We ran r2SCAN on rubidium hydroxide [Cmc2_1, #36] and found that its strongest Raman line is 3561 cm-1, its strongest Raman line percent of area is 56, its strongest Raman line efficiency is 91 ×10⁻⁹ per cm per sr, its total Raman efficiency is 160 ×10⁻⁹ per cm per sr and its mean electronic permittivity is 2.47. We ran r2SCAN on double perovskite LiLa2SbO6 (300 K) and found that its lattice thermal conductivity is 2.6 W/(m K), its isotopically pure lattice thermal conductivity is 2.6 W/(m K), its lattice thermal conductivity in 100 nm grains is 2.0 W/(m K), its lattice thermal diffusivity is 1.0 mm²/s, its isochoric heat capacity is 2.57 MJ/(m³ K) and its heat capacity weighted anharmonic linewidth percent of frequency is 3.7. When Pb2OClF [Cmme, #67] (300 K) is calculated with r2SCAN, the median free path (heat carriers) is 8.0 nm, the median speed (heat carriers) is 1.5 km/s and the median lifetime (heat carriers) is 6.2 ps. When p-type carriers in BaSn2S3 [P2_1/m, #11] is calculated with r2SCAN + SOC, the Seebeck coefficient at 900 K (doping 1e+18 per cm³) is 608 μV/K, the Seebeck coefficient at 900 K (doping 1e+19 per cm³) is 410 μV/K, the Seebeck coefficient at 900 K (doping 1e+20 per cm³) is 217 μV/K and the Seebeck coefficient at 900 K (doping 1e+21 per cm³) is 54 μV/K.